Compound & Symmetry & Case & Functional & Distance from the Ge atom to its nearest neighbour, Cd (charge -1) [Å] & Displacement of the Ge atom from the lattice site (charge -1) [Å] & Distance from the Ge atom to its nearest neighbour, Cd (charge -2) [Å] & Displacement of the Ge atom from the lattice site (charge -2) [Å] \\
\hline
zincblende cadmium telluride & F4̄3m & Ge incorporated on the Te sublattice (GeTe) & hybrid DFT (HSE06) & 2.55 & 0.13 & 2.52 & 0.06 \\